Simulation summary

Compound  Symmetry  Functional  Vzz at the Zn nucleus [×10²¹ V/m²]  Zinc electric field gradient (EFG) asymmetry parameter  Zn NQCC (absolute value) [MHz]  Maximum zinc nuclear quadrupole resonance (NQR) frequency [MHz]
C₆H₄N₄O₂Zn  #19  r2SCAN+rVV10  0.82  0.96  2.41  0.642